First-principles data

Randomly placed B atoms on Si sites in CoSi2 (space group Fm-3m) (2.9 per 100 lattice sites, or 4% of the Si sites) was studied in GGA-PBEsol, where its minimum B–B nearest-neighbor distance equals 3.10 Å, its minimum B–Co nearest-neighbor distance equals 1.97 Å, its minimum B–Si nearest-neighbor distance equals 2.21 Å, its minimum Co–Co nearest-neighbor distance equals 2.61 Å, its minimum Co–Si nearest-neighbor distance equals 2.20 Å and its minimum Si–Si nearest-neighbor distance equals 2.46 Å. A P atom occupying a Ge lattice site (P_Ge) in alpha-quartz germania was studied in r²SCAN (remark: this charge state isn't settled), where its minimum P–O interatomic distance in charge state 0 equals 1.49 Å and its displacement of P from the lattice site in charge state 0 equals 0.22 Å. A B atom occupying a Hf lattice site (B_Hf) in ordered Hf0.5Zr0.5O2 (space group Cmmm, orthorhombic) was studied in r²SCAN (remark: this charge state isn't settled), where its B local moment for q = +2 (PAW sphere) equals -0.01 μB. An In atom (bonded to 5 O; 2.98 Å from the defect) at interstitial H (charge +1; as a hydroxyl; nearest metals In at 2.6 Å, In at 2.8 Å, In at 2.8 Å, In at 3.0 Å and Ga at 3.1 Å) in amorphous InGaZnO_x (In/Ga/Zn molar ratio 2/1/1) was studied in r²SCAN (remark: not checked against measurements; a learned potential made the glass; without the cell's charged background, about 0.2 eV higher per unit of positive charge; with the core hole its sign may differ), where its initial-state contribution to the In 1s binding energy shift from the average over In atoms in the defect-free film equals 0.28 eV and its change in the atom's initial-state In 1s binding energy on introducing the defect equals 0.05 eV.